PBEsol gives Ni4Sn5Ge3 (P-43m) a largest normal-mode wavenumber at the simulation cell's Brillouin-zone center of 219.2 cm-1 and an alloy formation enthalpy from the Fm-3m parent compounds NiSn2 and NiGe2 of 38.15 meV per atom.
r2SCAN predicts that NaLi2TaO4 (#12) has a largest normal-mode wavenumber at the simulation cell's Brillouin-zone center of 735.4 cm-1.
MACE-MPA-0 (machine-learned potential) gives L10 FeCo (P4/mmm) a largest normal-mode wavenumber at the simulation cell's Brillouin-zone center of 275.2 cm-1.
PET-MAD-S 1.6 (machine-learned potential) predicts that Sn6Se2TeS3 (#5) (remark: doubtful: the cells may differ in a second way, such as a distortion that only some of them made, so their differences needn't come from the stated change) has a largest normal-mode wavenumber at the simulation cell's Brillouin-zone center of 203.7 cm-1.
PBEsol gives Mo2WB6 (R-3m) (remark: doubtful: the cells may differ in a second way, such as a distortion that only some of them made, so their differences needn't come from the stated change) a largest normal-mode wavenumber at the simulation cell's Brillouin-zone center of 899.3 cm-1.
HSE06 predicts that ordered In0.25Al0.75As (#121) has a largest normal-mode wavenumber at the simulation cell's Brillouin-zone center of 374.7 cm-1.
r2SCAN+D3(BJ) predicts that VBr2 (P-3m1) has a largest normal-mode wavenumber at the simulation cell's Brillouin-zone center of 256.1 cm-1 and a largest local spin magnetic moment μ_spin of 2.719 μB.
r2SCAN gives CsCl-type InPd a largest normal-mode wavenumber at the simulation cell's Brillouin-zone center of 169.9 cm-1.